According to OFR2, a rubidium tin trichloride(001) slab (P2_1/m, #11) (d_slab = 7.8 Å) has a surface energy of 0.09 J/m2. At the r2SCAN+rVV10 level, a Ni2RhSc3(110) slab (P4/mmm, #123) (d_slab = 8.9 Å) shows a surface energy of 1.73 J/m2. According to MEAM (force field), an Al5Ni(11-20) slab (P-3m1, #164) (d_slab = 8.4 Å) has a surface energy of 1.06 J/m2. At the SevenNet-0 (machine-learned potential) level, a Ga2MgZn6(010) slab (Immm, #71) (d_slab = 3.7 Å) shows a surface energy of 0.87 J/m2. According to GGA-PBEsol, the (100) surface of CaGa3Al (I4mm) (8.6 Å film) has a surface energy of 0.78 J/m2. According to GGA-PBEsol, a HfNb2Si2Zr(100) slab (I4mm, #107) (d_slab = 7.6 Å) has a surface energy of 2.62 J/m2. According to GGA-PBEsol, the (100) surface of Ni2CuAl (I-4m2) (5.3 Å film) has a surface energy of 2.23 J/m2. At the GGA-PBEsol level, a Se4Ti3(010) slab (C2/m, #12) (d_slab = 8.7 Å) shows a surface energy of 0.90 J/m2.